First-principles data

crystal & system & functional & remark & log10 of the uptake rate on W(110) over that on Si3N4 (150 °C) & log10 of the uptake rate on W(110) over that on Si3N4 (250 °C) & log10 of the uptake rate on W(110) over that on Si3N4 (350 °C) \\
\hline
bare W(110) versus amorphous Si3N4 with 4.3 NH2 and 4.3 NH per nm² & initial uptake of tris(dimethylamino)silane after the inhibitor (dimethylamino)trimethylsilane (100 Pa; a layer with a one-molecule gap in each cell wherever it stays), precursor at 10 Pa & transition-state theory on optB88-vdW//r2SCAN+rVV10 (no better than guessing on published processes) & r2SCAN+rVV10 missed its lab check on sticking probabilities; first steps on ideal surfaces, not a film's selectivity; one patch of a glass that a learned potential made; the reference surface relaxed to a lower form; the slab has a lower form; this approach missed its lab check on selectivity; uptake on W(110) is rough & 10.6 & 9.9 & 9.3 \\